First-principles data

## ordered In₀.₅Ga₀.₅As₀.₅Sb₀.₅ (space group Pmn2₁), Al replacing Ga (Al(Ga)), 1 in 8
HSE06 results
calculated gap between filled and empty levels: 0.158 eV

## In6GaP7 (space group Imm2), neutral P vacancy (site 1 of 4), 28-atom cell
HSE06 results
calculated gap between filled and empty levels: 0.000 eV

## Ge₁₁Si (space group P31m)
AM05 results
calculated gap between filled and empty levels: 0.000 eV

## Cd₉Se₃Te₅S (space group P3), far pair
LDA results
calculated gap between filled and empty levels: 0.104 eV

## In₅AlSb₆ (space group P3m1), S replacing Sb (S(Sb)) (site 4 of 6), 1 in 18
HSE06 results
calculated gap between filled and empty levels: 0.000 eV

## K2NiF4-type Sr₂TiO₄, Ru replacing Ti (Ru(Ti)), 1 in 5
HSE06 results
calculated gap between filled and empty levels: 2.006 eV
net spin moment of the cell: 2 μB
largest spin moment on one atom: 1.507 μB

## Ga7BAs4Sb4 (space group Amm2), Ge substituting for As (site 1 of 3), 12.5% Ge
GAM results
calculated gap between filled and empty levels: 0.000 eV

## TaP (space group I4₁md), Mo replacing Ta (Mo(Ta)), 1 in 18
PBEsol results
calculated gap between filled and empty levels: 0.000 eV

## Al3B5P5As3 (space group P3m1), Hg substituting for Al (site 2 of 3), 1 in 9
r2SCAN+D3(BJ) results
calculated gap between filled and empty levels: 0.000 eV

## Hg3Zn2Se5 (space group Cm)
revTPSS results
calculated gap between filled and empty levels: 0.062 eV

## PNF₂ (space group Cmc2₁), Ge replacing N (Ge(N)), 1 in 8
CAM-B3LYP results
calculated gap between filled and empty levels: 4.770 eV
net spin moment of the cell: 1 μB
largest spin moment on one atom: 0.326 μB

## Sr₃CuPtO₆ (space group C2/c), Cr replacing Pt (Cr(Pt)), 1 in 4
HSE06 results
remark: not the ground state
calculated gap between filled and empty levels: 2.304 eV
net spin moment of the cell: 6 μB
largest spin moment on one atom: 1.778 μB

## stannite-type Cu₂ZnGeTe₄, Co replacing Cu (Co(Cu)), 1 in 8
LDA results
remark: doubtful: the moment doesn't fit the electron count, so bands are partly filled on this k-mesh
calculated gap between filled and empty levels: 0.000 eV

## CaIn₂O₄ (space group Cmcm), neutral O vacancy defect (Vac(O)) (next to 2 Ca and 3 In), 28-atom cell
HSE06 results
calculated gap between filled and empty levels: 1.525 eV

## 1T-PtS2 (space group P-3m1), V substituting for Pt, 11.1% V
r2SCAN+D3(BJ)+SOC results
remark: doubtful: the moment doesn't fit the electron count, so bands are partly filled on this k-mesh
calculated gap between filled and empty levels: 0.000 eV

## ZnVO3 (space group Cmcm)
HSE06 results
calculated gap between filled and empty levels: 3.877 eV
largest spin moment on one atom: 0.797 μB

## B1 CdSe, Pb replacing Cd (Pb(Cd)), 1 in 16
HSE06 results
calculated gap between filled and empty levels: 0.000 eV

## Mg3Cd2ZnTe6 (space group P-4m2), Bi substituting for Te (site 2 of 3), 1 in 24
PBEsol results
calculated gap between filled and empty levels: 0.000 eV

## KAgRuCl₆ (space group P312), Se replacing Cl (Se(Cl)), 5.56% Se
HSE06 results
calculated gap between filled and empty levels: 0.846 eV
net spin moment of the cell: 5 μB
largest spin moment on one atom: 1.546 μB

## In₂Ga₃AlAs₆ (space group Pmm2)
PBEsol results
calculated gap between filled and empty levels: 0.162 eV

## TlCdSbBr₆ (space group P312), neutral Br vacancy defect (Vac(Br)), 27-atom cell
BLYP results
calculated gap between filled and empty levels: 0.646 eV

## In4Te2SeS (space group R3m), Si substituting for In (site 1 of 4), 1 in 16
vdW-DF3-opt2 results
calculated gap between filled and empty levels: 0.000 eV

## double perovskite Sr₂CoNbO₆ (space group Fm3̄m), neutral Nb-on-Co antisite (Nb(Co)), 40-atom cell
PBEsol results
calculated gap between filled and empty levels: 0.000 eV

## Rb₂FeSe₂O₆ (space group R3̄m)
HSE06 results
calculated gap between filled and empty levels: 3.918 eV
largest spin moment on one atom: 3.659 μB

## ordered W₀.₅Mo₀.₅SeTe (space group P3m1)
LDA results
calculated gap between filled and empty levels: 0.163 eV

## HgFeC₄N₄S₄ (space group I4̄)
HSE06 results
calculated gap between filled and empty levels: 2.401 eV
largest spin moment on one atom: 3.604 μB

## V₃Zn₂N (space group P4₁32), neutral O in an interstitial position (Oᵢ), 24-atom cell
LDA (VWN) results
calculated gap between filled and empty levels: 0.000 eV

## Ga₇As₄Sb₃ (space group P1), Se replacing Sb (Se(Sb)) (site 1 of 3), 1 in 6
HSE06 results
calculated gap between filled and empty levels: 0.000 eV

## CoAsO₄ (space group Pnc2), Sn replacing As (Sn(As)), 1 in 4
HSE06 results
calculated gap between filled and empty levels: 1.767 eV
net spin moment of the cell: 1 μB
largest spin moment on one atom: 0.829 μB

## ScAl₅N₆ (space group P3m1), neutral Al vacancy defect (Vac(Al)) (site 3 of 5), 48-atom cell
r2SCAN+D3(BJ) results
calculated gap between filled and empty levels: 0.704 eV

## wurtzite GaN, vanadium replacing Ga, 1 in 24
HSE06 results
calculated gap between filled and empty levels: 2.281 eV
net spin moment of the cell: 2 μB
largest spin moment on one atom: 1.614 μB

## CeIrSb (space group Pnma), Ge replacing Sb (Ge(Sb)), 1 in 8
r2SCAN+rVV10 results
calculated gap between filled and empty levels: 0.000 eV